DFT (r2SCAN) gives the tetragonal Sn₄Cu (100) surface (#125) (film 12.6 angstroms in thickness) (remark: doubtful: the cells may differ in a second way, such as a distortion that only some of them made, so their differences needn't come from the stated change) a specific surface energy of 0.49 J/m^2.

MACE-MPA-0 (machine-learned potential) gives the orthorhombic Al₃Cu₂NiHf₂Sc (010) surface (#38) (film 16.7 angstroms in thickness) a specific surface energy of 2.00 J/m^2.

MACE-MPA-0 (machine-learned potential) predicts that the hexagonal HfSc₂B₆ (10-10) surface (#191) (film 18.8 angstroms in thickness) has a specific surface energy of 2.69 J/m^2.

PET-OMAD-S (machine-learned potential) predicts that the monoclinic Rh₂BaSi₂ (010) surface (#14) (film 10.0 angstroms in thickness) has a specific surface energy of 1.27 J/m^2.

EAM (force field) gives the tetragonal Cu₄Ni (101) surface (#139) (film 5.0 angstroms in thickness) a specific surface energy of 2.40 J/m^2.

vdW-DF3-opt2 predicts that the cubic ZnCo₂Si (110) surface (#225) (film 5.9 angstroms in thickness) (remark: doubtful: it includes the strain energy of another functional's geometry) has a specific surface energy of 1.92 J/m^2.

DFT (r2SCAN) gives the trigonal Sc₂C (11-20) surface (#164) (film 9.9 angstroms in thickness) a specific surface energy of 1.70 J/m^2.

DFT (PBEsol) gives the (10-10) surface of Hf2Co3Al (P63/mmc) (13.0 Å film) a specific surface energy of 2.71 J/m^2.

vdW-DF3-opt1 predicts that the monoclinic Cu₈AuNi₂ (001) surface (#12) (film 16.5 angstroms in thickness) (remark: doubtful: it includes the strain energy of another functional's geometry) has a specific surface energy of 2.35 J/m^2.

DFT (r2SCAN) gives the (100) surface of V2Sn (I4/mmm) (8.1 Å film) a specific surface energy of 2.05 J/m^2.

DFT (PBEsol) gives the monoclinic AuYSrSe₃ (010) surface (#11) (film 4.1 angstroms in thickness) a specific surface energy of 0.58 J/m^2.

HISS+SOC gives the cubic RhNb₃ (110) surface (#225) (film 4.5 angstroms in thickness) (remark: doubtful: it includes the strain energy of another functional's geometry) a specific surface energy of 2.44 J/m^2.